Q: What does DFT-r2SCAN give for MgCl2O8 in P2_1/c?
A: The O a-axis RMS displacement at 298 K is 0.140 Å, the rms displacement of O along the b axis at 298 K is 0.138 Å and the root-mean-square displacement of oxygen along the c axis at 298 K is 0.135 Å.

Q: What does DFT-r2SCAN give for VCsP2S7 in C2?
A: The P a-axis RMS displacement at 298 K is 0.103 Å, the rms displacement of P along the b axis at 298 K is 0.114 Å, the root-mean-square displacement of phosphorus along the c axis at 298 K is 0.146 Å, the S a-axis RMS displacement at 298 K is 0.135 Å, the rms displacement of S along the b axis at 298 K is 0.140 Å and the root-mean-square displacement of sulfur along the c axis at 298 K is 0.162 Å.

Task: estimate the r²SCAN+U result for NiLaTeO6 in C2.
Answer: La a-axis RMS displacement at 298 K 0.083 Å, rms displacement of La along the b axis at 298 K 0.088 Å, root-mean-square displacement of lanthanum along the c axis at 298 K 0.065 Å, Ni a-axis RMS displacement at 298 K 0.065 Å, rms displacement of Ni along the b axis at 298 K 0.060 Å and root-mean-square displacement of nickel along the c axis at 298 K 0.074 Å

Q: What does DFT-r2SCAN give for YAu2S4O16 in C2/m?
A: The Y a-axis RMS displacement at 298 K is 0.085 Å, the rms displacement of Y along the b axis at 298 K is 0.082 Å, the root-mean-square displacement of yttrium along the c axis at 298 K is 0.090 Å, the Au a-axis RMS displacement at 298 K is 0.096 Å, the rms displacement of Au along the b axis at 298 K is 0.082 Å and the root-mean-square displacement of gold along the c axis at 298 K is 0.098 Å.

Q: What does r²SCAN+rVV10 give for NbOF3 in Cmcm?
A: The Nb a-axis RMS displacement at 298 K is 0.094 Å, the rms displacement of Nb along the b axis at 298 K is 0.063 Å, the root-mean-square displacement of niobium along the c axis at 298 K is 0.064 Å, the O a-axis RMS displacement at 298 K is 0.120 Å, the rms displacement of O along the b axis at 298 K is 0.092 Å and the root-mean-square displacement of oxygen along the c axis at 298 K is 0.083 Å.

Q: What does DFT-r2SCAN give for orthorhombic Cu2GeSe3 in Imm2?
A: The Cu a-axis RMS displacement at 298 K is 0.125 Å, the rms displacement of Cu along the b axis at 298 K is 0.125 Å, the root-mean-square displacement of copper along the c axis at 298 K is 0.130 Å, the Ge a-axis RMS displacement at 298 K is 0.096 Å, the rms displacement of Ge along the b axis at 298 K is 0.093 Å and the root-mean-square displacement of germanium along the c axis at 298 K is 0.098 Å.

Task: estimate the DFT-r2SCAN result for V4SrBaN8 in P-31m.
Answer: root-mean-square displacement of nitrogen along the c axis at 298 K 0.093 Å and 298 K rms displacement ⟨u_⊥c²⟩^(1/2) of nitrogen atoms 0.086 Å

Task: estimate the r²SCAN+rVV10 result for In2Ag2Se3S in C2.
Answer: Se a-axis RMS displacement at 298 K 0.148 Å, rms displacement of Se along the b axis at 298 K 0.135 Å, root-mean-square displacement of selenium along the c axis at 298 K 0.134 Å, S a-axis RMS displacement at 298 K 0.126 Å, rms displacement of S along the b axis at 298 K 0.143 Å and root-mean-square displacement of sulfur along the c axis at 298 K 0.142 Å

Q: What does DFT-r2SCAN give for CdCu2GeSe2S2 in C2?
A: The Ge a-axis RMS displacement at 298 K is 0.089 Å, the rms displacement of Ge along the b axis at 298 K is 0.092 Å, the root-mean-square displacement of germanium along the c axis at 298 K is 0.092 Å, the Se a-axis RMS displacement at 298 K is 0.105 Å, the rms displacement of Se along the b axis at 298 K is 0.102 Å and the root-mean-square displacement of selenium along the c axis at 298 K is 0.100 Å.

Task: estimate the r²SCAN+rVV10 result for InGa2Sb3 in Cc.
Answer: Sb a-axis RMS displacement at 298 K 0.103 Å, rms displacement of Sb along the b axis at 298 K 0.103 Å and root-mean-square displacement of antimony along the c axis at 298 K 0.103 Å

Task: estimate the r²SCAN+rVV10 result for HgCu2SiTe2Se2 in Fmm2.
Answer: Se a-axis RMS displacement at 298 K 0.109 Å, rms displacement of Se along the b axis at 298 K 0.108 Å and root-mean-square displacement of selenium along the c axis at 298 K 0.117 Å

Task: estimate the DFT-r2SCAN result for Cs2Mo3O12Se in P6_3.
Answer: root-mean-square displacement of cesium along the c axis at 298 K 0.147 Å, 298 K rms displacement ⟨u_⊥c²⟩^(1/2) of cesium atoms 0.168 Å, root-mean-square displacement of molybdenum along the c axis at 298 K 0.104 Å, 298 K rms displacement ⟨u_⊥c²⟩^(1/2) of molybdenum atoms 0.076 Å, root-mean-square displacement of selenium along the c axis at 298 K 0.088 Å and 298 K rms displacement ⟨u_⊥c²⟩^(1/2) of selenium atoms 0.097 Å

Task: estimate the DFT-r2SCAN result for Li7NbO6 in R3.
Answer: root-mean-square displacement of lithium along the c axis at 298 K 0.110 Å, 298 K rms displacement ⟨u_⊥c²⟩^(1/2) of lithium atoms 0.105 Å, root-mean-square displacement of niobium along the c axis at 298 K 0.059 Å, 298 K rms displacement ⟨u_⊥c²⟩^(1/2) of niobium atoms 0.064 Å, root-mean-square displacement of oxygen along the c axis at 298 K 0.081 Å and 298 K rms displacement ⟨u_⊥c²⟩^(1/2) of oxygen atoms 0.079 Å

Q: What does r²SCAN+rVV10 give for WOF4 in I4?
A: The root-mean-square displacement of tungsten along the c axis at 298 K is 0.073 Å, the 298 K rms displacement ⟨u_⊥c²⟩^(1/2) of tungsten atoms is 0.110 Å, the root-mean-square displacement of oxygen along the c axis at 298 K is 0.077 Å, the 298 K rms displacement ⟨u_⊥c²⟩^(1/2) of oxygen atoms is 0.145 Å, the root-mean-square displacement of fluorine along the c axis at 298 K is 0.134 Å and the 298 K rms displacement ⟨u_⊥c²⟩^(1/2) of fluorine atoms is 0.142 Å.

Task: estimate the DFT-r2SCAN result for AlScCa2S5 in Cmc2_1.
Answer: Ca a-axis RMS displacement at 298 K 0.092 Å, rms displacement of Ca along the b axis at 298 K 0.124 Å, root-mean-square displacement of calcium along the c axis at 298 K 0.126 Å, Sc a-axis RMS displacement at 298 K 0.081 Å, rms displacement of Sc along the b axis at 298 K 0.088 Å and root-mean-square displacement of scandium along the c axis at 298 K 0.097 Å

Q: What does DFT-r2SCAN give for BaAl2Sb2O7 in R32?
A: The root-mean-square displacement of oxygen along the c axis at 298 K is 0.125 Å and the 298 K rms displacement ⟨u_⊥c²⟩^(1/2) of oxygen atoms is 0.118 Å.

Q: What does DFT-r2SCAN give for PtF4 in Fdd2?
A: The Pt a-axis RMS displacement at 298 K is 0.080 Å, the rms displacement of Pt along the b axis at 298 K is 0.079 Å, the root-mean-square displacement of platinum along the c axis at 298 K is 0.096 Å, the F a-axis RMS displacement at 298 K is 0.125 Å, the rms displacement of F along the b axis at 298 K is 0.123 Å and the root-mean-square displacement of fluorine along the c axis at 298 K is 0.120 Å.

Task: estimate the DFT-r2SCAN result for TlH2PO3 in Pna2_1.
Answer: P a-axis RMS displacement at 298 K 0.140 Å, rms displacement of P along the b axis at 298 K 0.143 Å, root-mean-square displacement of phosphorus along the c axis at 298 K 0.167 Å, O a-axis RMS displacement at 298 K 0.174 Å, rms displacement of O along the b axis at 298 K 0.183 Å and root-mean-square displacement of oxygen along the c axis at 298 K 0.211 Å

Q: What does r²SCAN+rVV10 give for TlErP2Se6 in P21?
A: The Tl a-axis RMS displacement at 298 K is 0.165 Å, the rms displacement of Tl along the b axis at 298 K is 0.164 Å, the root-mean-square displacement of thallium along the c axis at 298 K is 0.157 Å, the Er a-axis RMS displacement at 298 K is 0.102 Å, the rms displacement of Er along the b axis at 298 K is 0.099 Å and the root-mean-square displacement of erbium along the c axis at 298 K is 0.110 Å.

Task: estimate the r²SCAN+rVV10 result for Nb3SeI3Br4 in P3m1.
Answer: root-mean-square displacement of niobium along the c axis at 298 K 0.101 Å, 298 K rms displacement ⟨u_⊥c²⟩^(1/2) of niobium atoms 0.083 Å, root-mean-square displacement of selenium along the c axis at 298 K 0.097 Å, 298 K rms displacement ⟨u_⊥c²⟩^(1/2) of selenium atoms 0.093 Å, root-mean-square displacement of iodine along the c axis at 298 K 0.122 Å and 298 K rms displacement ⟨u_⊥c²⟩^(1/2) of iodine atoms 0.096 Å

Task: estimate the r²SCAN+rVV10 result for In2MnSeS3 in P1.
Answer: Mn a-axis RMS displacement at 298 K 0.123 Å, rms displacement of Mn along the b axis at 298 K 0.120 Å, root-mean-square displacement of manganese along the c axis at 298 K 0.124 Å, In a-axis RMS displacement at 298 K 0.122 Å, rms displacement of In along the b axis at 298 K 0.122 Å and root-mean-square displacement of indium along the c axis at 298 K 0.116 Å

Q: What does DFT-r2SCAN give for K2ZnGe2O6 in C2221?
A: The Ge a-axis RMS displacement at 298 K is 0.098 Å, the rms displacement of Ge along the b axis at 298 K is 0.091 Å, the root-mean-square displacement of germanium along the c axis at 298 K is 0.085 Å, the O a-axis RMS displacement at 298 K is 0.125 Å, the rms displacement of O along the b axis at 298 K is 0.124 Å and the root-mean-square displacement of oxygen along the c axis at 298 K is 0.125 Å.

Task: estimate the r²SCAN+rVV10 result for SnMnCu2Te3S in Cm.
Answer: S a-axis RMS displacement at 298 K 0.110 Å, rms displacement of S along the b axis at 298 K 0.116 Å and root-mean-square displacement of sulfur along the c axis at 298 K 0.109 Å

Q: What does r²SCAN+U give for Ni3TeO8 in P2?
A: The O a-axis RMS displacement at 298 K is 0.077 Å, the rms displacement of O along the b axis at 298 K is 0.072 Å and the root-mean-square displacement of oxygen along the c axis at 298 K is 0.070 Å.